DFT results

With PBE+D3(BJ), we obtain for ZnTeO<sub>4</sub> (Pnma) (remark: doubtful: it includes the strain energy of another functional's geometry) an enthalpy of formation of -1.02 eV per atom. Calculations on TaNb<sub>3</sub>N<sub>4</sub> (Pm) with AM05 (remark: doubtful: it includes the strain energy of another functional's geometry) yield an enthalpy of formation of -0.82 eV per atom.